Computed values

Calculations on tetragonal intermetallic Rh5Cu (space group P4/mmm, no. 123) with PBEsol yield an electronic density of states near the Fermi level (within about 0.2 eV) of 1.286 states/eV per atom.